Calculated properties

Task: estimate the r²SCAN with the gap of HSE06, with independent particles result for pyrochlore yttrium dititanate.
Answer: extinction coefficient k of the film at 248 nm 0.64 and refractive index n of the film at 248 nm 3.09